| Crystal | Space group | System | Functional | Result |
|---|---|---|---|---|
| Mg<sub>3</sub>Zn<sub>3</sub>SnO<sub>8</sub> | C2/m, No. 12 | constrained to the Mg<sub>3</sub>Zn<sub>3</sub>GeO<sub>8</sub> lattice | r2SCAN | lowest zone-center optical phonon frequency (negative if imaginary) 89.89 cm^-1; average high-frequency dielectric constant 3.655; long-wavelength refractive index n<sub>∞</sub> averaged over polarisation directions 1.912 |
| HfPd<sub>2</sub>Ag | I4/mmm, No. 139 | - | PBEsol | lowest zone-center optical phonon frequency (negative if imaginary) 113.7 cm^-1 |